Computed values

[r2SCAN] Ca2ZnAsP (#36): u_rms(Ca) along a at 298 K = 0.093 Å, rms vibrational amplitude of Ca in the b direction at 298 K = 0.102 Å, u_rms of Ca along c at 298 K = 0.104 Å, u_rms(Zn) along a at 298 K = 0.088 Å, rms vibrational amplitude of Zn in the b direction at 298 K = 0.104 Å, u_rms of Zn along c at 298 K = 0.112 Å
[r2SCAN] Gd2WO6 (P212121): u_rms(O) along a at 298 K = 0.088 Å, rms vibrational amplitude of O in the b direction at 298 K = 0.088 Å, u_rms of O along c at 298 K = 0.083 Å
[r²SCAN+rVV10] Sn3TeSe8 (#166): u_rms of Sn along c at 298 K = 0.146 Å, 298 K rms displacement ⟨u_⊥c²⟩^(1/2) of tin atoms = 0.096 Å, u_rms of Te along c at 298 K = 0.141 Å, 298 K rms displacement ⟨u_⊥c²⟩^(1/2) of tellurium atoms = 0.093 Å, u_rms of Se along c at 298 K = 0.123 Å, 298 K rms displacement ⟨u_⊥c²⟩^(1/2) of selenium atoms = 0.112 Å
[r2SCAN] Mg3SeS2 (Immm): u_rms(Mg) along a at 298 K = 0.099 Å, rms vibrational amplitude of Mg in the b direction at 298 K = 0.101 Å, u_rms of Mg along c at 298 K = 0.098 Å, u_rms(Se) along a at 298 K = 0.082 Å, rms vibrational amplitude of Se in the b direction at 298 K = 0.078 Å, u_rms of Se along c at 298 K = 0.082 Å